When the band of the bend of OH bonded to Si (mixed with the antisymmetric Si-N stretch of NH bonded to two Si; Si-O stretch of OH bonded to Si; 9 modes per cell) on β-Si3N4(0001) surface terminated with 6.0 OH and 6.0 NH per nm² (cell area 1.5 nm²) is calculated with DFT (PBEsol) (remark: not checked against measurements), the absolute IR intensity A per cell (E-field perpendicular to the surface) is 220 km/mol.
We ran r2SCAN+rVV10 on a surface Rh atom (bonded to 9 Rh, and to O of the adsorbate; 0.1 Å above the adsorbate-free surface's top heavy atom; one of 3 alike) beside the adsorbed product of the step OMe* → O* + CH3* (earlier: OMe is adsorbed alone) on bare Rh(111) slab (surface concentration Γ = 1.01 nm⁻²) (remark: the product may have lower forms) and found that its shortest Rh-Rh bond distance is 2.65 angstrom, its longest Rh-Rh bond distance is 2.74 angstrom and its Rh–O(ads) bond length is 1.98 angstrom.
When the band of the umbrella of CH3 bonded to Si (3 modes per cell) at the reacting site after the step SiMe3Cl → SiMe3* + Cl* on bare α-Al2O3(0001) (1.4 nm² cell) is calculated with r2SCAN+rVV10 (remark: such values missed their lab check in r2SCAN+rVV10; other bonds also changed, which the equation doesn't show; the product may have lower forms), the intensity-weighted mean harmonic frequency is 1262 cm-1 and the harmonic frequency with H replaced by D is 1000 cm-1.
When the reaction MoCp(CO)2(NO)* → Mo(CO)2(NO)* + (Cp)* on Mo(321) precovered with 10.8 O per nm² (1.67 nm² cell) is calculated with r2SCAN+rVV10//rev-vdW-DF2 (remark: the same calculation in rev-vdW-DF2 missed its lab check on clean surfaces' barriers; the surface itself rearranges; the layer rearranges into a higher form than its reference, and a lower one may exist; only an estimate, as no saddle converged; the clean surface's value is doubtful), the change in transition-state energy from the clean surface, with both energies relative to the gas is 4.76 eV.
We ran rev-vdW-DF2 on AlH2(iPr-amd) adsorbed on Al-terminated Ni2Al3(10-11) (iPr-amd: N,N'-diisopropylacetamidinate) (remark: this method missed its lab check on binding energies) and found that its free energy of adsorption with harmonic vibrational contributions at 200 °C and 10 Pa is -0.49 eV, its free energy of adsorption with harmonic vibrational contributions at 300 °C and 10 Pa is -0.15 eV and its free energy of adsorption with harmonic vibrational contributions at 400 °C and 10 Pa is 0.19 eV.
When a Ga atom (bonded to 4 O; 3.67 Å from the defect) at interstitial H (charge -1; as a hydroxyl; nearest metals Ga at 2.4 Å, Ga at 2.7 Å, In at 2.7 Å, Ga at 2.8 Å and In at 3.2 Å) in amorphous In-Ga oxide (In:Ga = 1:5) is calculated with r2SCAN meta-GGA (remark: not checked against measurements; a learned potential made the glass; it may ionize in a larger cell; metals trap two of the electrons, and in HSE06 such forms are almost never as stable as charge +1; without the cell's charged background, about 0.2 eV higher per unit of positive charge; with the core hole its sign may differ), the initial-state Ga 1s core-level shift (CLS) from the mean Ga binding energy in the defect-free film is 0.00 eV and the initial-state Ga 1s core-level binding energy shift relative to the same atom in the defect-free structure is -0.25 eV.
We ran r2SCAN on r2SCAN+rVV10 geometries on a surface Hf atom (bonded to 4 O and 2 F, and to Cl of the adsorbate; 1.0 Å below the adsorbate-free surface's top heavy atom) beside intact adsorbed BCl3 on fluorinated (001)-oriented m-HfO2 slab with 7.6 bridge-bonded F atoms per nm² (surface concentration Γ = 0.95 nm⁻²) (remark: one of several forms of this termination; the surface is metastable, as it has a lower form; partly dissociated, with a bond stretched by over 18%) and found that its ground-state partial charge on Hf from Bader analysis is 2.67 e and its atoms-in-molecules (AIM) charge on Hf with the core vacancy present and its charge counted is 2.80 e.
When the reaction H2(g) + C2H5* → H* + C2H6(g) (exchange with a surface group; the molecule's H atom bonds to the surface group's C atom, and the rest of the molecule stays on the surface) at a surface Al atom on H-precovered AlN(0001), reaction site excepted (three out of four top-layer atoms carry H, as does an Al next to the site, 1.00 nm² simulation cell) is calculated with rev-vdW-DF2//r2SCAN+rVV10 (remark: not checked against measurements), the ΔE_rxn from the separated reactants to the separated products is 0.23 eV and the reaction energy from separated reactants to separated products, best site found is 0.08 eV.
We ran DFT (PBEsol) on the band of the symmetric Si-C stretch of CH3 bonded to Si (mixed with the Si-O stretch of O bonded to C and Si; motion of the slab's own bonds; one mode per cell) at the reacting site after the step O-H* + SiMe3(OMe) → O-SiMe2(OMe)* + CH4 on alpha-cristobalite SiO2 (101) surface carrying 4.9 × 10¹⁴ single silanols/cm² (cell area 1.6 nm²) (remark: the product may have lower forms) and found that its average interatomic distance in the bonds that stretch is 1.851 angstrom.
When the reaction AlI2* → AlI* + I* on Al-terminated NiAl(100) is calculated with harmonic transition-state theory on r2SCAN+rVV10//rev-vdW-DF2 (remark: the same calculation in rev-vdW-DF2 missed its lab check on barriers; an adsorbate has partly split), the log10 k_fwd (s⁻¹) at 200 °C is 11.1, the log10 k_fwd (s⁻¹) at 300 °C is 11.2 and the log10 k_fwd (s⁻¹) at 400 °C is 11.3.
We ran HSE06 on r2SCAN geometries on substitutional V on the Si site at a perfect screw dislocation in silicon (Si) (space group Fd-3m) (Burgers vector 1/2⟨110⟩, line along ⟨110⟩, core structure: glide set, reconstructed with a double period, one defect per 15.4 Å of line) (remark: the same calculation in r2SCAN missed its lab check) and found that its defect–dislocation interaction energy, attraction counted as positive, Fermi energy 0.22 eV above the valence band edge is 1.15 eV and its defect–dislocation interaction energy, attraction counted as positive, Fermi energy 0.95 eV above the valence band edge is 1.01 eV.
When the gas-phase dissociation PH(NEtMe)2 → PH(NEtMe) + NEtMe is calculated with CCSD(T)//ωB97X-D3(BJ) (remark: not checked against measurements), the dissociation energy at 0 K is 2.89 eV.
We ran optB88-vdW//rev-vdW-DF2 on the reaction Cu(P(CH3)3)(acac)* → Cu(CH3C(O)CHC(CH2)O)(P(CH3)3)* + H* on Al-terminated θ-CuAl2(001) precovered with 15.9 Al per nm² (1.83 nm² cell, acac: acetylacetonate) (remark: the same calculation in rev-vdW-DF2 missed its lab check on clean surfaces' barriers; the surface itself rearranges) and found that its apparent activation barrier, referenced to the gas-phase reactant is -1.80 eV.
When S on the Ru site at the coincidence interface between RuAl(110) and O-terminated α-quartz SiO2(0001) (Γ = 1/1.26 atoms/nm², 10:6 interface supercell, twisted by 0°, SiO2 lattice strained 1.1% and -1%) is calculated with DFT (PBEsol) (remark: the same calculation in r2SCAN missed its lab check; an idealized interface, with no sites tried inside the SiO2; the partner has distorted; the interface was relaxed in a higher electronic state; the conductor would break within itself first; the fracture surfaces are metastable; the bare oxygen-rich face may have a lower form), the Rice-Wang ΔW_sep per solute, solute retained on the cleaved RuAl surface (< 0 embrittling) is 0.59 eV.
When the Ca_Ga-Ga_i associate in monoclinic gallium oxide (charge +1, spin 1/2, on the Ga site with 6 O at a mean 2.00 Å, about C1 symmetry, nucleus: Ga with 4 O at 1.82 to 2.12 Å and 1 Ga at 2.47 Å, part of the defect and with the most spin) is calculated with HSE06 hybrid DFT (remark: this charge is never the stable one; the isotropic part lacks core polarization), the isotropic hyperfine parameter a(⁶⁹Ga) is 2136 MHz and the ⁶⁹Ga anisotropic hyperfine parameter b (A∥ = a + 2b) is 73.5 MHz.
When interstitial He in zinc-blende GaAs (space group F-43m) (in the lowest form on its migration path) is calculated with r2SCAN meta-GGA (remark: this method missed its lab check), the relaxation volume ΔV_rel of the 0 charge state is 4.4 Å3.
When an O interstitial near the HfO2/GaN(0001) interface (4.4 Å into amorphous HfO2 from interface 2 (N face, (000-1), of GaN against HfO2), bonded to 3 Hf + 1 O at charge 0 and to 4 Hf at charge -2) is calculated with r2SCAN meta-GGA (remark: one site in one model; a metastable level in HSE06; includes a wider rearrangement of the stack; not converged with the cell's size; the same calculation in HSE06 missed its lab check), the (0/-1) charge transition level above the VBM of GaN is 0.82 eV.
We ran optB88-vdW//rev-vdW-DF2 on the reaction Ir(C2H4)(Cp)* → Ir(C2H4)* + (Cp)* on Ir(111) (remark: the same calculation in rev-vdW-DF2 missed its lab check; an adsorbate's ring lies on the surface, and has nearly left its metal) and found that its E_a from the adsorbed reactant is 0.35 eV.
We ran HISS on an O vacancy with added N near the interface of amorphous Al2O3 on amorphous InGaZnO4 (1.4 Å into the amorphous Al2O3 from interface 2) (remark: one site in one model; the passivant doesn't stay bonded at the defect; includes a wider rearrangement of the stack; an unsure charge correction; the same calculation in HSE06 missed its lab check) and found that its ε(+5/+4) − E_VBM, a-InGaZnO4 is 1.71 eV and its ε(+4/0) − E_VBM, a-InGaZnO4 is 2.21 eV.
We ran r2SCAN meta-GGA on a zb-AlN supercell whose cation sublattice is 2.08% titanium and whose anion sublattice is 2.08% carbon (cell and ions relaxed to zero stress, single Al47TiCN47 SQS cell) (remark: not checked against measurements) and found that its a is 4.379 angstrom.
We ran r2SCAN meta-GGA on Ar migration by the interstitial mechanism in Mo3Si (space group Pm-3n) (remark: not checked against measurements; the small cell strains the interstitial, raising its energy) and found that its migration barrier for 3D diffusion without ZPE correction is 0.36 eV and its migration energy for three-dimensional diffusion including zero-point energy is 0.34 eV.
We ran r2SCAN meta-GGA on an O atom (bonded to 2 Ga and 2 Zn; 3.02 Å from the defect) at an O vacancy (charge +2; the missing O was bonded to 2 Ga and 1 Zn; nearest metals Ga at 2.0 Å, Ga at 2.3 Å, Zn at 2.5 Å, Ga at 3.1 Å and Ga at 3.4 Å) in amorphous Ga-Zn oxide (Ga:Zn = 2:1) (remark: not checked against measurements; a learned potential made the glass; includes a lasting rearrangement of the glass; without the cell's charged background, about 0.2 eV higher per unit of positive charge; with the core hole its sign may differ) and found that its initial-state O 1s core-level shift (CLS) from the mean O binding energy in the defect-free film is 0.29 eV and its initial-state O 1s core-level binding energy shift relative to the same atom in the defect-free structure is 0.37 eV.
We ran BEEF-vdW on rescaled rev-vdW-DF2 geometries on S at a subsurface interstitial site of Ta(110) (energetically most favourable site 2.15–4.3 Å into the slab, at 1.6 S atoms per square nanometre) (remark: the same calculation in rev-vdW-DF2 missed its lab check on pure metals) and found that its ΔE_abs of S vs. gas-phase H2S − H2 (negative = exothermic) is 0.23 eV and its E_rel with respect to S_ads is 3.57 eV.
When the reaction Al(CH3)2Cl* → Al(CH3)Cl* + CH3* on Al-terminated γ-TiAl(110) precovered with 4.4 N(CH3)2 per nm² (1.37 nm² cell) is calculated with rev-vdW-DF2 (remark: this method missed its lab check on clean surfaces' barriers), the E_a from the adsorbed reactant is 1.08 eV and the apparent activation barrier, referenced to the gas-phase reactant is 0.58 eV.
We ran HSEsol on the F_O-Sc_Hf associate in HZO (HfZrO4) (space group Pc) (ordered alloy, lowest-energy configuration for each charge state) (remark: not checked against measurements) and found that its lowest principal elastic dipole moment at charge 0 (positive sign: defect expands the lattice) is -2.3 eV, its middle principal value of the elastic dipole tensor P_ij at q = 0 (positive = expands the crystal) is 0.9 eV and its largest principal value of the elastic dipole tensor in charge state 0 (positive for lattice expansion) is 2.3 eV.
We ran DD-RSH-CAM on a Pt_Ge center in Ge4Se3S (space group P-1) (ordered alloy, Wyckoff position 2i with 1 S and 2 Se neighbors at an average distance of 2.53 Å) (remark: a charge may not be stable) and found that its E_ZPL (hole capture, initial charge -1) is 0.77 eV and its reorganisation energy λ for hole capture by a centre of charge -1 is 0.52 eV.
We ran B3LYP-D4/C-PCM on the second transition state in the aqueous oxidation of the Si-Si bond of SiH3-SiH3 (a cluster model of silicon) by HO2⁻ (2 further explicit waters, etchant at 1 mol/L, multistep oxidation; at this point: Si-O forms, Si-Si breaks and O-O breaks) and found that its d(Si–Si) for the bond to the leaving group is 2.460 angstrom, its imaginary frequency magnitude is 531 cm-1, its d(Si–O) of the forming bond is 2.517 angstrom and its angle between the incoming and leaving groups at the reaction center is 42 degrees.
When an O atom (bonded to 1 Si at 1.64 Å and 2 W at 2.05 to 2.24 Å; 2.1 Å from the defect's centre; 1.3 Å outside the electrode's outer plane) at a W vacancy (in the electrode's outer plane) in a stack of amorphous SiO2 between W(110) electrodes with 1.8 more O per nm² is calculated with PBEsol ΔSCF on r2SCAN geometries (remark: atoms' shifts narrowly missed their lab check; one small model of the interface; the stack has a lower, rebuilt form; the shift's zero is unsure by a few tenths of an eV), the O 1s binding energy minus its average over sites 3 to 5.5 Å from the metal in amorphous SiO2 without the defect is -0.90 eV, the initial-state contribution to the O 1s core-level shift relative to the average line 3 to 5.5 Å from the metal in defect-free amorphous SiO2 is 0.58 eV and the O 1s final-state shift relative to the mean line of defect-free amorphous SiO2 between 3 and 5.5 Å from the metal is -1.48 eV.
When an O atom (bonded to 1 In and 2 Ga; 3.03 Å from the defect) at interstitial H (charge -1; as H on metal; nearest metals Zn at 1.6 Å, Zn at 1.8 Å, In at 2.6 Å, Ga at 3.1 Å and Ga at 3.4 Å) in amorphous In-Ga-Zn-O (In:Ga:Zn = 2:3:1) is calculated with LAK on r2SCAN geometries (remark: such values missed their lab check; a learned potential made the glass; usually not the lowest form at this charge; includes a lasting rearrangement of the glass), the C_Q(¹⁷O) is 4.06 MHz.
When Pt(MeCp)Me3 adsorbed on hydroxylated wurtzite ZnO(0001), with 5.6 bridging OH per nm² (adsorbed without dissociation, 0.92/nm²) is calculated with rev-vdW-DF2//r2SCAN+rVV10 (remark: not checked against measurements; partly dissociated, with a bond stretched by over 18%; the slab has an unscreened polarization field; a bond of the surface opens), the binding energy to the surface (negative if bound) is -1.09 eV.
We ran optB86b-vdW on r2SCAN geometries on Sb impurity in zirconium carbide (ZrC) (space group Fm-3m) (Δμ_i ≤ 0 and vacancy E_f ≥ 0 as the only bounds on the rich limits, no limits from other compounds) (remark: the same calculation in r2SCAN missed its lab check) and found that its activation energy for C-vacancy-mediated diffusion at equilibrium under Zr-rich conditions, referenced to the most stable site is 3.26 eV and its Q (V_C mechanism, equilibrium, C-rich, from the most stable site) is 4.94 eV.
We ran DFT (PBEsol) on vacancy-compensated Y-doped Pca2₁ HfO2, Y on 12.5% of cation sites and vacancies on 3.12% of O sites ((001) thin film, -2% epitaxial strain, one Hf28Y4O62 SQS supercell, lowest unconstrained path found for ferroelectric switching of 32 f.u.) (remark: not checked against measurements) and found that its switching barrier E_b is 35.0 meV per formula unit.